Computed values

Calculations on the (110) surface of TaV4 (C2/m) (4.1 Å film) with DFT (PBE) yield a density of states within about 0.2 eV of the Fermi level of 1.997 states/eV per atom. Calculations on a two-dimensional (2D) nanosheet of HfSeTe (P3m1, No. 156) (2 layers) with PBE+D3(BJ) yield a density of states within about 0.2 eV of the Fermi level of 0.217 states/eV per atom. Calculations on fcc Pd with RPBE yield a density of states within about 0.2 eV of the Fermi level of 2.094 states/eV per atom and a mean Fermi velocity of 2.951 10⁵ m/s. Calculations on a slab cut parallel to the (010) plane of LaPt2GeSi (about 11 Å thick ({100} on the underlying tetragonal axes), with Sc for the outermost La) with BLYP yield a density of states within about 0.2 eV of the Fermi level of 0.522 states/eV per atom.